Task: estimate the DFT-HSE06 result for a substitutional Ag impurity at the Ta site in hexagonal tantalum diboride (1-in-24 replacement) (remark: doubtful).
Answer: ΔE_sub 4.32 eV

Task: estimate the DFT-HSE06 result for the (110) surface of IrPt8 (I4/mmm) (17.6 Å film).
Answer: E_vac − EF 5.72 eV

Q: What does DFT-r2SCAN give for Sb substituting for Zr in a sheet of ZrNbSe4 (1 in 6)?
A: The E_vac − EF is 5.37 eV.

Task: estimate the PBEsol+D3(BJ) result for InAlPSb (P3m1) (remark: doubtful: it includes the strain energy of another functional's geometry).
Answer: E_f -0.08 eV per atom